{"formula": "Ta", "sg": "Im-3m, No. 229", "case": "random substitution of tantalum by magnesium, concentration of 12.0 per 100 host sites", "xc": "GGA-PBEsol", "shortest Mg–Mg distance [Å]": 2.79, "minimum interatomic distance r_min for Mg-Ta pairs [Å]": 2.81, "shortest Ta–Ta distance [Å]": 2.67}